DFT results

Compound	Space group	Theory	Incompressibility [GPa]
In12 P10 S3	Cmc21	r2SCAN+rVV10	54